DD-PBE0 on HSE06 geometries run on 4H-SiC in P63mc, Au on Si's site, 4H polytype, charge -2, spin 1/2, on the hexagonal site of Si, about Cs symmetry, nucleus: Si with 4 C at 1.80 to 1.90 Å, 3.12 Å from the atom with the most spin, mean of 2 alike (remark: the isotropic part lacks core polarization) finished: isotropic ²⁹Si hyperfine parameter A_iso = -10.1 MHz, ²⁹Si dipolar hyperfine coupling T (A∥ = a_iso + 2T) = -0.76 MHz